Computed values

rhombohedral CoCd₃Ca₃O₈ (space group R3̄m, No. 166)
functional: HSE06
calculated band gap: 2.63 eV

orthorhombic V₂Mn₂CsO₇Cl (space group Pma2, No. 28)
functional: r2SCAN+U
distance to the next valence band of its spin: 0.00 eV

Ti2Fe2Ir2GaAl (space group P-4m2)
functional: r²SCAN
elastic constant (C11): 418 GPa
elastic constant (C12): 128 GPa
elastic constant (C13): 150 GPa
elastic constant (C33): 397 GPa
elastic constant (C44): 145 GPa
elastic constant (C66): 124 GPa

orthorhombic Ga₃Pt₅Sr (space group Cmcm, No. 63)
functional: r²SCAN
nearest neighbours (Pt–Ga): 2.39 Å
nearest neighbours (Sr–Ga): 3.38 Å

tetragonal RhHf₂ (space group I4/mmm, No. 139)
functional: r²SCAN
states at Fermi level with spin-orbit coupling: 0.68 per eV per atom
cohesive energy with spin-orbit coupling: 6.41 eV/atom

tetragonal PtRh₄Ru₄ (space group I4/mmm, No. 139)
functional: r²SCAN
interband ε2 (3 eV): 20
interband ε2 (5 eV): 4.5

orthorhombic Zn₄SrSi₂ (space group Cmmm, No. 65)
functional: r²SCAN
resistivity times mean free path along worst axis: 19.3 ×10⁻¹⁶ Ω m²

monoclinic Cu₃Pd₄Sb₂ (space group C2/m, No. 12)
functional: r²SCAN
interband ε2 (0.5 eV): 89
interband ε2 (0.75 eV): 50
interband ε2 (1 eV): 32
interband ε2 (1.25 eV): 22
interband ε2 (1.5 eV): 15
interband ε2 (2 eV): 12

tetragonal NaBa₄CuO₁₀C₂ (space group I4̄2m, No. 121)
functional: r²SCAN
field gradient Vzz (Na): 0.78 ×10²¹ V/m²
field gradient's asymmetry (Na): 0.00
quadrupole coupling size (Na): 1.96 MHz
highest NQR line (Na): 0.979 MHz
field gradient Vzz (Ba): 4.02 ×10²¹ V/m²
field gradient's asymmetry (Ba): 0.71

AuGeSiP3 (space group Cm)
functional: r²SCAN
elastic constant (C46): -15.1 GPa

orthorhombic TiBaSe₃ (space group Cmc2₁, No. 36)
functional: r2SCAN+rVV10
mean Bader basin volume (Ba): 27.4 Å³
mean Bader basin volume (Ti): 9.5 Å³
mean Bader basin volume (Se): 30.7 Å³

trigonal PbNaRbF₆ (space group P312, No. 149)
functional: r²SCAN
electrons per atom (filled shells, Rb 4p): 6.0
band centre from the valence band top (filled shells, Rb 4p): -5.88 eV
electrons per atom (filled shells, Pb 6s): 0.8
band centre from the valence band top (filled shells, Pb 6s): -5.21 eV
electrons per atom (filled shells, Pb 6p): 0.7
band centre from the valence band top (filled shells, Pb 6p): -2.09 eV